{"formula": "Ir3Fe3Ni", "sg": "Cmcm", "xc": "r2SCAN", "remark": "not the ground state; doubtful", "mixing energy relative to Ir3Ni4 and Ir3Fe4 in the I4/mmm structure [meV atom⁻¹]": 18.35}